Simulation summary

| crystal | system | functional | remark | a_iso(¹¹⁹Sn) [MHz] | A_dip(¹¹⁹Sn) (A∥ = A_iso + 2A_dip) [MHz] |
|---|---|---|---|---|---|
| rutile SnO2 | oxygen vacancy (V_O), charge +1, spin 1/2, about C2v symmetry, nucleus: Sn with 5 O at 1.98 to 2.04 Å, 3.98 Å from the atom with the most spin | r²SCAN on HSE06 geometries | the isotropic part lacks core polarization | -1137 | -29.5 |